Calculated properties

Calculations on a (10-10) film of Y3Rh2Au3 (about 12 Å thick (on the ordered crystal's own axes), with Ru for the outermost Rh) with DFT (PBEsol) yield a vacuum work function of 3.57 eV.
With r2SCAN meta-GGA, we obtain for a neutral vacant Ga site (site 2 of 3) in tetragonal Ca2Ga4SnZn3 (P-4m2, tetragonal) (30 atoms/cell) an electronic density of states near the Fermi level (within about 0.4 eV) of 0.269 states/eV per atom.